First-principles data

r²SCAN predicts that CoGe2Rh [P21/m] has an atomic volume of 14 Å3/atom. r²SCAN gives BLiSi [F-43m] an atomic volume of 10 Å3/atom. r2SCAN+rVV10 predicts that Mo2O23Re2Ta4 [R32] has an atomic volume of 14 Å3/atom. r²SCAN predicts that Au2BN2PtTi3 [P-3m1] has an atomic volume of 12 Å3/atom.